HSE06 gives an yttrium-for-hafnium substitution complexed with a tin-for-hafnium substitution (Y_Hf–Sn_Hf) in monoclinic hafnia [P2_1/c] (most stable configuration of each charge state) (remark: not checked against measurements) a hydrostatic strain-induced shift in formation energy for charge state q = -1 at ΔV/V = -1.5%, with EF at the valence band maximum of 158 meV, a hydrostatic strain-induced shift in formation energy for charge state q = -1 at ΔV/V = +1.5%, with EF at the valence band maximum of -152 meV, a formation enthalpy change of the defect in charge state -1 with -2% equibiaxial strain in the (001) plane, Fermi energy at the valence-band edge of 250 meV, a formation enthalpy change of the defect in charge state -1 with +2% equibiaxial strain in the (001) plane, Fermi energy at the valence-band edge of -225 meV, a ΔE^f (q = -1, EF = Ev, σ ∥ [100], ε = -1%) of 83 meV and a ΔE^f (q = -1, EF = Ev, σ ∥ [100], ε = +1%) of -85 meV.
ωB97M-V/C-PCM//B3LYP-D4 gives the aqueous cleavage of the Si-H bond of SiH2(GeH3)-H (a cluster model of SiGe) by F⁻ with NH4⁺ (3 further explicit waters, etchant at 1 mol/L, its parts already together, associative path) (remark: this method missed its lab check; the change with temperature is unreliable) a log10 of the per-bond transition state theory rate in s⁻¹ at 80 °C with 1 M preformed etchant complex of -2.6.
TASK on r²SCAN geometries predicts that crystalline GaP (F-43m) containing 6.25 Se_P impurities per hundred P sites (1.5×10²¹ cm⁻³) (neutral dopants in a periodic supercell, undoped r2SCAN lattice parameters, without SOC) (remark: the same calculation in HSE06 missed its lab check) has a computed carrier-induced bandgap shift at matched electron density (undoped host, uniform neutralising background) of -0.051 eV.
r²SCAN+rVV10 predicts that Ca,W:HfO2, orthorhombic Pbcn, 6.25% Ca + 6.25% W on cation sites (zero stress, one Hf28Ca2W2O64 special quasirandom structure (SQS)) (remark: not checked against measurements) has a shortest axis of the pseudocubic unit cell of 4.910 Å, an intermediate pseudocubic lattice parameter of 5.208 Å and a longest pseudocubic lattice parameter of 5.718 Å.
spin-polarized r²SCAN+rVV10 on geometries relaxed without spin gives a polar Pca2_1 Hf0.5Zr0.5O2(001) slab between the O faces of two RuO2(100) electrodes shorted together (8 cation planes thick, ordered alloy, rutile RuO2 strained to fit the film, abrupt single-domain model, polarization counted from cubic fluorite, with 1/2 O removed and 1/2 F added for each outermost cation at its top interface, polarized away from the top interface) (remark: not checked against measurements; an energy is sensitive to spin; the reference film became distorted at an interface; includes any change in the interface's reconstruction) an energy change from the stoichiometric interface (relative to O2 and F2 at 0 K, uncorrected) of -1.84 eV per O replaced.
r²SCAN ΔSCF on r²SCAN+rVV10 geometries gives an F atom (in F5Mo; bonded to Mo; F-Mo 1.85 Å) of reacted MoF6 (split into F5Mo (on O and Sn) and F (on Sn)) on pristine (110) facet of rutile-type SnO2 (0.78 nm⁻² coverage) (remark: not checked against measurements; other products may be lower) a ΔBE_initial(F 1s) vs. F bonded to Mo in MoF6(g) of -0.30 eV.
DD-PBE0 on r²SCAN geometries gives a single interstitial Ag atom in a-Si3N4 (midgap Fermi level) (remark: not checked against measurements; a learned potential made the glass; the guest binds to a flaw of the glass in some cells) a preferred charge state of 1 e.
LDA predicts that Ruddlesden-Popper Sr4Ti3O10 with 4 Pb for Sr in 2 formula units (lowest arrangement found, stress-free, space group P1, the ideal Ruddlesden-Popper cell's axes a ≤ b) (remark: not checked against measurements) has a cell parameter a of 3.849 Å, a unit-cell dimension b of 3.912 Å, a cell parameter along the c axis of 27.999 Å, a formula unit volume Vfu of 210.20 Å³, an average cation–anion–cation bond angle between linked octahedra of 170.7 ° and a maximum lattice angle deviation from 90° of 4.2 °.
binary-encounter-Bethe (BEB) theory on G0W0 levels//ωB97X-D3(BJ) predicts that gaseous Ti(C5Me5)H3 (name: trihydrido(pentamethylcyclopentadienyl)titanium) (remark: not checked against measurements) has a peak total electron-impact ionisation cross-section of 31.8 Å² and a position of the maximum in the electron ionisation cross-section of 72 eV.
RPBE//rev-vdW-DF2 predicts that the bond scission of adsorbed CH3CHO that gives CH3CO* and H* on platinum (111) (remark: the reactant is unbound in this method, so this means little) has an intrinsic activation energy of the surface step, from the adsorbed reactant of 0.01 eV.
HSE06 gives a Si vacancy near the interface of nitrided SiO2 on Si(110) (depth 2.7 Å in Si (interface 1), site coordinated by 4 Si) (remark: one site in one model; one charge is only metastable; a nearby site is lower; a lower state of another sort isn't counted; includes a wider rearrangement of the stack; its rebonding leaves an atom further out short of a bond; not converged with the cell's size; this method missed its lab check) an optical (vertical) transition level ε_opt(+2→+1) above the valence band edge of Si of 0.26 eV, a relaxation energy after the vertical transition from charge +2 to +1 of 0.36 eV and a ΔQ (+2/+1) of 3.1 amu^½ Å.
HSE06 ΔSCF on r²SCAN+rVV10 geometries gives an In atom (in C2H7InNO; bonded to O and N, and to 2 O of the surface) of the adsorbed product of the step O-In(NMe2)2* + H2O → O-In(NMe2)(OH)* + HNMe2 (earlier: In(NMe2)3 monomer binds at O-H and loses NMe2 as HNMe2) on (0001)-oriented wurtzite-phase ZnO, surface-hydroxylated to 5.6 bridging OH groups/nm² (0.92 nm⁻² coverage) (remark: its lab check passed, but had no case like this; the slab has an unscreened polarization field; the slab's own field lowers the top's lines by roughly 0.2 eV against the substrate's; its calibration, in a metal, may not carry over; the product may have lower forms) an In 3d5/2 BE (vs. E_vac of the adsorbate-free surface, one-point calibration to experiment) of 447.48 eV.
RPBE//rev-vdW-DF2 gives the formation of SiHI2* and H* from SiH2I2* on the Co/Si-terminated CoSi(100) slab with CO preadsorbed at a surface density of 3.4 nm⁻² (A = 1.17 nm²) an Ea,rev (from separately adsorbed products) of 0.25 eV and an apparent activation barrier, referenced to the gas-phase reactant of -0.87 eV.
r²SCAN ΔSCF on r²SCAN+rVV10 geometries predicts that a C atom (in C4H13N2Si; bonded to 3 H and N; one of 4 alike) of the adsorbed product of the step Si-H* + SiH(NMe2)3 → Si-SiH(NMe2)2* + HNMe2 on H-terminated Si0.5Ge0.5(100)-(2×1) (one H per dimer atom) (0.82 nm⁻² coverage) (remark: not checked against measurements; one random arrangement of the alloy; the product may have lower forms) has a C 1s core-electron binding energy shift (ΔCEBE) from C attached to 3 H and one N in gaseous (Me2N)3SiH of -0.72 eV, an initial-state shift ΔE_init(C 1s) relative to C bonded to 3 H and N in a free SiH(NMe2)3 molecule of 0.52 eV and a relaxation contribution to the C 1s BE shift relative to C bonded to 3 H and N in the free SiH(NMe2)3 molecule of -1.24 eV.
LAK on r²SCAN geometries gives an O atom (neighbours Zn at 1.96 Å (which has 4 O), Zn at 1.96 Å (4 O), Zn at 1.98 Å (3 O), In at 2.16 Å (6 O); 3.08 Å from the defect) at an O vacancy with one H 4.0 Å away (charge 0; as H on metal; the missing O was bonded to 4 Zn; the metals nearest to the vacant site are Zn at 1.7 Å, Zn at 1.9 Å, Zn at 2.0 Å, In at 2.5 Å and Zn at 3.2 Å) in a-InGaZnO (In:Ga:Zn = 5:1:6) (remark: not checked against measurements; a learned potential made the glass; it may ionize in a larger cell; this form is never the stable one in HSE06) a ¹⁷O Fermi contact term of -37.7 MHz, a ¹⁷O hyperfine principal value (smallest in magnitude) of -30.3 MHz, an oxygen-17 principal hyperfine parameter A of intermediate magnitude of -30.4 MHz and a principal ¹⁷O HFCC (largest in magnitude) of -52.5 MHz.
PBEsol on HSE06 geometries predicts that a fluorine-for-oxygen substitution complexed with a fluorine-for-oxygen substitution (F_O–F_O) in theta-aluminum oxide [C2/m] (charge -1, spin 1/2, on the O site with 3 Al at a mean 1.83 Å and the O site with 3 Al at a mean 1.79 Å, about C1 symmetry, nucleus: Al with 3 O at 1.79 to 1.85 Å and 1 Al at 2.46 Å, 2.46 Å from the atom with the most spin) (remark: the isotropic part lacks core polarization) has an a_iso(²⁷Al) of 274 MHz and a ²⁷Al dipolar hyperfine coupling b (A∥ = a_iso + 2b) of 17.9 MHz.
r²SCAN ΔSCF on r²SCAN+rVV10 geometries predicts that an O atom (bonded to Mo, and to Si of the surface) of intact adsorbed MoOCl4 on Si(100)-(2×1), with one H on each dimer atom (coverage 0.85 per nm²) (remark: not checked against measurements; partly dissociated, with a bond stretched by over 18%; at best metastable, as a reacted form is lower; a bond of the surface opens) has an O 1s BE shift (reference: O attached to Mo in MoOCl4 vapor) of -3.45 eV, a ΔBE_initial(O 1s) vs. O bonded to Mo in MoOCl4(g) of -2.32 eV and a final-state relaxation contribution to the O 1s chemical shift from oxygen bonded to molybdenum in the free MoOCl4 molecule of -1.13 eV.
PBEsol on r²SCAN geometries predicts that gold diffusing by the vacancy mechanism in cubic ScAl [Pm-3m] (replacing aluminum, with an aluminum-site vacancy as its partner) (remark: not checked against measurements; the whole cell distorts, so it may depend on the cell's size; an upper bound; activation energies built on it missed their lab check) has a migration energy for three-dimensional diffusion of 2.62 eV and a maximum saddle-point energy of the dopant-moving jumps, with the lowest dopant–vacancy pair as zero of 1.81 eV.
ωB97X-D3(BJ) gives the initial complex formed between ReCl5 and H2O2 in the gas phase before protolytic cleavage to Re(OOH)Cl4 and HCl (S = 1) a distance between the H and Cl atoms that become bonded in the reaction of 2.21 Å and a bond order (Mayer) of the H–Cl bond formed on going from reactants to products of 0.09.
r²SCAN on r²SCAN+rVV10 geometries predicts that a surface Ga atom (bonded to 3 O, and to O of the adsorbate; 0.1 Å below the adsorbate-free surface's top heavy atom; Ga-O 1.76 to 1.87 Å, Ga-adsorbate O 1.94 Å) beside reacted HCOOH (split into CHO2 (on Ga) and H (on O)) on clean (010) surface of β-Ga2O3 (0.73 nm⁻² coverage) (remark: the surface is metastable, as it has a lower form; other products may be lower) has a Bader atomic charge q(Ga) in the electronic ground state of 1.90 e and a Bader charge on core-ionised Ga, counting the hole's positive charge of 2.30 e.
r2SCAN predicts that an extra Co atom in OSG (SiCOH) in which one quarter of the bridges are CH2 (defect charge +1, ensemble average over cells) (remark: not checked against measurements; the glass is a bond-switching model) has a ΔE‡ for 10 Å migration from the lowest-energy site of 0.82 eV.
ωB97M-V//ωB97X-D3(BJ) gives the ionizing electron–Nb(CF3)Cl4 collision in the gas phase that yields the NbCl4 cation, a neutral CF3 fragment and 2 free electrons (remark: not checked against measurements) a thermochemical threshold at 0 K of 9.33 eV.
r²SCAN+rVV10 predicts that the reaction N-H* + Mn(EtCp)2 → N-Mn(EtCp)* + EtCpH (first ligand exchange) on beta-Si3N4 (0001) surface, 6.0 NH2/nm² + 6.0 NH/nm² (surface supercell of 1.50 nm²) has a bond distance of the new Mn-N bond in the product state of 1.89 Å.
PBE0-D3(BJ)/SMD//B3LYP-D4 gives the aqueous cleavage of the In-As bond of In(OH)2(H2O)-AsH2 (a cluster model of InAs) by HF (4 further explicit waters, etchant at 1 mol/L, a path on which the metal first binds the new group) (remark: this method missed its lab check; includes the metal's uptake of water; the metal may hold too few waters) a Gibbs free energy of association of the separated reactants into the reactant complex at 25 °C of -25.8 kJ mol⁻¹, a Gibbs energy change at 25 °C from the separated reactants to the first intermediate (bond uncleaved, metal bearing a new group other than water) of 0.4 kJ mol⁻¹, a Gibbs free energy of TS2 (3 H transfers) relative to the separated reactants at 25 °C of 55.8 kJ mol⁻¹, a relative free energy of the bond-intact second intermediate bearing a new non-aqua ligand on the metal (25 °C, sum of isolated reactants set to zero) of 21.0 kJ mol⁻¹, a ΔG(TS3, In–As cleavage) vs. separated reactants at 25 °C of 31.2 kJ mol⁻¹ and a relative free energy of the product complex (PC) at 25 °C, with the sum of the isolated reactants set to zero of 26.2 kJ mol⁻¹.